Computed values

crystal; space group; case; theory; remark; result
monoclinic HfO2; P21/c; Hg on Hf's site, net spin 1 μB at charge -3 and 0 μB at charge -4, in a metastable form at charge -3; HISS + one-dimensional multiphonon theory with HSE06 coupling; "one charge is never the lowest (negative U); it has rearranged away from the named sites; the repulsion is overstated; such values missed their lab check badly, and real capture can be far faster"; direct multiphonon capture cross-section at 300 K (electron capture at charge -3) 4.7e-21 cm²
(0001) surface of β-Si3N4 with 6.0 OH and 6.0 NH groups per square nanometre; -; reaction O-H* + SiMe3(NMe2) → O-SiMe3* + HNMe2 (SiMe3(NMe2) = (dimethylamino)trimethylsilane), 1.50 nm² cell; rev-vdW-DF2//r2SCAN+rVV10; "r2SCAN+rVV10 missed its lab check on barriers; a higher saddle may lie on the way; the saddle covers only part of the step; the slab has a lower form"; "activation barrier (from the adsorbed state) 0.68 eV; transition-state energy (relative to the separated reactants) -0.23 eV"
gas-phase electron-impact dissociative ionization HSCH2CH2SH + e⁻ → HSCH2CH2S⁺ (rearranged) + H + 2e⁻; -; parent molecule: 1,2-ethanedithiol; PBE0-D3(BJ)//ωB97X-D3(BJ); not checked against measurements; thermochemical threshold energy at 0 K 10.22 eV
Rh adatom on freestanding perfect graphene, biaxially stretched by 4%; -; -; r2SCAN+rVV10; not checked against measurements; barrier to pass through the sheet from where it lands 6.55 eV